hybrid DFT (HSE06) predicts that Na$_{9}$Sm$_{6}$NbO$_{16}$ [#3] has a ΔH$_{f}$ of -2.62 eV per atom. r2SCAN+rVV10 predicts that GeReF8 [P4/mbm] has a ΔH$_{f}$ of -2.34 eV per atom. r2SCAN+rVV10 predicts that La$_{2}$SnBr$_{2}$ [#166] has a ΔH$_{f}$ of -1.65 eV per atom. DFT (r2SCAN) gives La$_{3}$Pt$_{2}$Si$_{6}$ [#115] a ΔH$_{f}$ of -0.90 eV per atom. DFT-PBE gives copper tungsten selenide [#121] a ΔH$_{f}$ of -0.34 eV per atom. DFT (r2SCAN) gives KLiBe$_{2}$H$_{6}$ [#139] a ΔH$_{f}$ of -0.26 eV per atom. DFT-PBE predicts that cobalt monoboride [#62] has a ΔH$_{f}$ of -0.40 eV per atom. DFT (r2SCAN) predicts that Cs$_{2}$Np$_{2}$F$_{13}$ [#147] has a ΔH$_{f}$ of -3.30 eV per atom. DFT (r2SCAN) predicts that Cs$_{3}$CuBr$_{2}$F$_{3}$ [#12] has a ΔH$_{f}$ of -2.16 eV per atom. DFT-PBE predicts that Na$_{2}$GaH$_{5}$ [#12] has a ΔH$_{f}$ of -0.09 eV per atom. r2SCAN+rVV10 gives rhombohedral MgNiFe2O6 [R-3] a ΔH$_{f}$ of -1.76 eV per atom. PBE0 gives sodium hexafluorotantalate [#225] a ΔH$_{f}$ of -3.39 eV per atom. r2SCAN+rVV10 predicts that Ta$_{3}$NbB$_{4}$S$_{2}$ [#156] has a ΔH$_{f}$ of -0.91 eV per atom. DFT (r2SCAN) predicts that KCd$_{4}$P$_{3}$ [#123] has a ΔH$_{f}$ of -0.26 eV per atom. DFT (r2SCAN) predicts that cesium fluoride [#140] (NM calculation) has a ΔH$_{f}$ of -2.80 eV per atom. Experiment gives CsF (B1, Fm-3m) a formation enthalpy of -554.7 kJ/mol, or -2.875 eV/atom (298.15 K). r2SCAN+U predicts that NaV$_{2}$O$_{3}$ [#36] has a ΔH$_{f}$ of -2.23 eV per atom.